Calculated properties

ZnSb2O6 (space group C2) (on the lattice of ZnV2O6) was studied in PBEsol (remark: doubtful), where its average nearest-neighbor distance equals 1.902 angstrom and its mean bond length between the Sb site and its 2 nearest neighbours equals 1.873 angstrom.
Within HSE06, trilead tetraoxide (space group Pbam) (-0.5% biaxial strain in the (001) plane) is found to have a distance from lead to the furthest atom in its first coordination sphere of 3.175 angstrom and an out-of-plane strain normal to (001) of 0.165 %.
CrRbTeO6 (space group P312) (at 5 GPa) was studied in r2SCAN, where its average electron effective mass equals 3.68 m₀.
Within r2SCAN, IrCo5Ti6 (space group Immm) (+1% uniaxial strain along [010]) is found to have a computed band gap of 0.00 eV.
BiAgRbCs (space group P21/m) was studied in HSE06, where its computed band gap equals 1.27 eV.
Cu3Ta (space group P-6m2) was studied in TM, where its mean atomic volume equals 13.4 A^3/atom.
BiCaK (space group P4/nmm) was studied in PBEsol, where its mean atomic volume equals 39.7 A^3/atom.
CuAlCo2 (space group P4mm) was studied in PBEsol+DMFT, where its largest screened d-shell local moment in the paramagnetic phase equals 1.072 μB, its max. d-shell μ_inst equals 1.671 μB and its quasiparticle mass enhancement 1/Z equals 2.565.
Ag2BeGeTe3S (space group P1) (on the lattice of BeAg2SnTe3S) was studied in HSE06, where its average nearest-neighbor distance equals 2.428 angstrom and its mean bond length between the Ge site and its 4 nearest neighbours equals 2.555 angstrom.
Within HSE06, InLaS2 (space group R-3m) is found to have a mean atomic volume of 29.0 A^3/atom.
PtCr2WP (space group P4/mmm) was studied in SCAN (remark: doubtful: it includes the strain energy of another functional's geometry), where its enthalpy of formation equals 0.53 eV atom⁻¹.
Within M08-HX, Al2In4Sb3As3 (space group P-4m2) (+2.4% biaxial strain in the (001) plane) (remark: doubtful) is found to have a RI at 589 nm of 2.962 and an extinction coefficient at 589 nm of 0.000.